Simulation summary

Q: What does r2SCAN give for Ta4Fe3 in P6/mmm?
A: The reflectivity at 450 nm is 62 %, the reflectivity at 550 nm is 58 %, the reflectivity at 633 nm is 59 % and the reflectivity at 650 nm is 59 %.

Task: estimate the r2SCAN result for pyrite-type palladium diantimonide.
Answer: reflectivity at 450 nm 64 %, reflectivity at 550 nm 63 %, reflectivity at 633 nm 64 % and reflectivity at 650 nm 63 %

Task: estimate the r2SCAN result for Rh3W2B5 in No. 44.
Answer: reflectivity at 450 nm 57 %, reflectivity at 550 nm 55 %, reflectivity at 633 nm 56 % and reflectivity at 650 nm 57 %

Task: estimate the r2SCAN result for Ta3Ru5 in Cmmm.
Answer: reflectivity at 450 nm 58 %, reflectivity at 550 nm 56 %, reflectivity at 633 nm 54 % and reflectivity at 650 nm 53 %

Q: What does r2SCAN give for Sc8PSe4S3 in R-3m?
A: The reflectivity at 450 nm is 13 %, the reflectivity at 550 nm is 35 %, the reflectivity at 633 nm is 53 % and the reflectivity at 650 nm is 56 %.

Q: What does r2SCAN+rVV10 give for Bi4In4Sr3 in No. 71?
A: The reflectivity at 450 nm is 56 %, the reflectivity at 550 nm is 53 %, the reflectivity at 633 nm is 52 % and the reflectivity at 650 nm is 52 %.

Task: estimate the r2SCAN result for Y2Ge3 in No. 127.
Answer: reflectivity at 450 nm 51 %, reflectivity at 550 nm 52 %, reflectivity at 633 nm 59 % and reflectivity at 650 nm 60 %

Q: What does r2SCAN give for GaZn2CoCa in No. 123?
A: The reflectivity at 450 nm is 48 %, the reflectivity at 550 nm is 51 %, the reflectivity at 633 nm is 51 % and the reflectivity at 650 nm is 51 %.

Q: What does r2SCAN give for BiGaPd2 in No. 59?
A: The reflectivity at 450 nm is 56 %, the reflectivity at 550 nm is 60 %, the reflectivity at 633 nm is 64 % and the reflectivity at 650 nm is 65 %.

Q: What does r2SCAN give for Al4Au4Mg3 in No. 71?
A: The reflectivity at 450 nm is 65 %, the reflectivity at 550 nm is 71 %, the reflectivity at 633 nm is 73 % and the reflectivity at 650 nm is 73 %.

Q: What does r2SCAN give for ZnRhNi2Sc4 in No. 166?
A: The reflectivity at 450 nm is 36 %, the reflectivity at 550 nm is 37 %, the reflectivity at 633 nm is 43 % and the reflectivity at 650 nm is 45 %.

Q: What does r2SCAN give for AuCuSc in No. 107?
A: The reflectivity at 450 nm is 43 %, the reflectivity at 550 nm is 53 %, the reflectivity at 633 nm is 43 % and the reflectivity at 650 nm is 42 %.

Task: estimate the r2SCAN result for GaPd2Sr2 in No. 15.
Answer: reflectivity at 450 nm 48 %, reflectivity at 550 nm 60 %, reflectivity at 633 nm 61 % and reflectivity at 650 nm 62 %

Q: What does r2SCAN give for In3Ga3Sn in R-3?
A: The reflectivity at 450 nm is 87 %, the reflectivity at 550 nm is 87 %, the reflectivity at 633 nm is 86 % and the reflectivity at 650 nm is 86 %.

Q: What does r2SCAN give for Ni6GaAs in P4/mmm?
A: The reflectivity at 450 nm is 60 %, the reflectivity at 550 nm is 67 %, the reflectivity at 633 nm is 71 % and the reflectivity at 650 nm is 71 %.

Q: What does r2SCAN give for Sn2Ag3Mg in No. 63?
A: The reflectivity at 450 nm is 72 %, the reflectivity at 550 nm is 75 %, the reflectivity at 633 nm is 76 % and the reflectivity at 650 nm is 76 %.

Task: estimate the r2SCAN+rVV10 result for SnBa4TeBr2 in No. 10.
Answer: reflectivity at 450 nm 18 %, reflectivity at 550 nm 21 %, reflectivity at 633 nm 22 % and reflectivity at 650 nm 22 %

Task: estimate the r2SCAN result for Pt5NbMg4 in No. 123.
Answer: reflectivity at 450 nm 57 %, reflectivity at 550 nm 63 %, reflectivity at 633 nm 66 % and reflectivity at 650 nm 66 %

Task: estimate the r2SCAN result for Ru2VTa in No. 123.
Answer: reflectivity at 450 nm 62 %, reflectivity at 550 nm 59 %, reflectivity at 633 nm 58 % and reflectivity at 650 nm 59 %

Task: estimate the r2SCAN+rVV10 result for TlFr2Br4 in No. 139.
Answer: reflectivity at 450 nm 7 %, reflectivity at 550 nm 11 %, reflectivity at 633 nm 10 % and reflectivity at 650 nm 10 %

Task: estimate the r2SCAN result for Sn2In in No. 12.
Answer: reflectivity at 450 nm 88 %, reflectivity at 550 nm 87 %, reflectivity at 633 nm 86 % and reflectivity at 650 nm 86 %

Task: estimate the r2SCAN result for Ir2La5Ge in No. 140.
Answer: reflectivity at 450 nm 52 %, reflectivity at 550 nm 53 %, reflectivity at 633 nm 53 % and reflectivity at 650 nm 53 %

Task: estimate the r2SCAN result for Ba2Ca3Al3Ge4 in P-62m.
Answer: reflectivity at 450 nm 44 %, reflectivity at 550 nm 41 %, reflectivity at 633 nm 37 % and reflectivity at 650 nm 37 %

Task: estimate the r2SCAN result for SnPt2Rh8 in No. 12.
Answer: reflectivity at 450 nm 72 %, reflectivity at 550 nm 76 %, reflectivity at 633 nm 79 % and reflectivity at 650 nm 79 %

Q: What does r2SCAN give for In4Rh5Zr in No. 123?
A: The reflectivity at 450 nm is 42 %, the reflectivity at 550 nm is 46 %, the reflectivity at 633 nm is 48 % and the reflectivity at 650 nm is 49 %.

Task: estimate the r2SCAN result for Zn3Ni5 in No. 65.
Answer: reflectivity at 450 nm 52 %, reflectivity at 550 nm 63 %, reflectivity at 633 nm 64 % and reflectivity at 650 nm 65 %

Task: estimate the r2SCAN result for InRh2Mg3 in No. 65.
Answer: reflectivity at 450 nm 40 %, reflectivity at 550 nm 50 %, reflectivity at 633 nm 54 % and reflectivity at 650 nm 54 %

Q: What does r2SCAN give for LaPdGeSi in Cmcm?
A: The reflectivity at 450 nm is 45 %, the reflectivity at 550 nm is 48 %, the reflectivity at 633 nm is 52 % and the reflectivity at 650 nm is 53 %.

Task: estimate the r2SCAN+rVV10 result for Al2LaBa2Sb4 in No. 12.
Answer: reflectivity at 450 nm 42 %, reflectivity at 550 nm 36 %, reflectivity at 633 nm 37 % and reflectivity at 650 nm 37 %

Q: What does r2SCAN give for Pt3RhY2Si4 in No. 115?
A: The reflectivity at 450 nm is 42 %, the reflectivity at 550 nm is 43 %, the reflectivity at 633 nm is 49 % and the reflectivity at 650 nm is 50 %.

Q: What does r2SCAN give for IrMg3Ca2 in No. 194?
A: The reflectivity at 450 nm is 63 %, the reflectivity at 550 nm is 60 %, the reflectivity at 633 nm is 60 % and the reflectivity at 650 nm is 61 %.

Task: estimate the r2SCAN result for NbZrSb in No. 62.
Answer: reflectivity at 450 nm 48 %, reflectivity at 550 nm 51 %, reflectivity at 633 nm 54 % and reflectivity at 650 nm 54 %